DFT results

At the DFT-PBEsol level, K2NbO6Sn (Fm-3m, No. 225) shows a volume per atom of 13.2 Å^3/atom. At the DFT-PBEsol level, CaMgSSe (Amm2, No. 38) shows a volume per atom of 23.4 Å^3/atom. According to DFT-r2SCAN, MgS2Te2Zn3 (C2, No. 5) has a volume per atom of 24.7 Å^3/atom. According to rev-vdW-DF2, CdMg2S2Se (R3m, No. 160) (4 GPa) has a volume per atom of 23.8 Å^3/atom.